Computed values

Formula & Space group & Functional & Result \\
\hline
TaNi2Pd & I4/mmm & DFT-r2SCAN & imaginary part of the dielectric constant due to interband transitions at 0.5 eV 2.0; imaginary part of the dielectric constant due to interband transitions at 0.75 eV 10; imaginary part of the dielectric constant due to interband transitions at 1 eV 17; imaginary part of the dielectric constant due to interband transitions at 1.25 eV 21; imaginary part of the dielectric constant due to interband transitions at 1.5 eV 26; imaginary part of the dielectric constant due to interband transitions at 2 eV 30 \\
BaDyFe₂O₅ & Pmma & r2SCAN+U & bulk modulus K 142 GPa \\